DFT results

polar o-phase (Pca21) Hf0.5Zr0.5O2 (111) film with 6 layers of metal ions and vacuum on both sides, polar axis c, Hf and Zr in alternate planes, 1×2 cell, with 2 × (OH⁻ added on the positive face and H⁺ added on the negative face), doped with 1 Si for Hf per 91 Å² cell, dopants in the middle layers by r2SCAN+rVV10 (remark: not checked against measurements) -> solution energy with α-cristobalite consumed and monoclinic HfO2 released 2.238 eV per Si
vacuum-separated ZrO2 (101) slab containing 6 cation planes and constructed from the tetragonal structure (space group P42/nmc), hkl for a, b, c = 3.6, 3.6, 5.2 Å, (1×2) lateral supercell, no adsorbates, 1 Si_Zr in each 91 Å² surface cell, dopants mid-film by LDA on r2SCAN+rVV10 geometries (remark: not checked against measurements) -> solution energy with α-cristobalite consumed and monoclinic ZrO2 released 0.734 eV per Si, absolute change on doping in the vacuum-level difference between the two faces 0.01 eV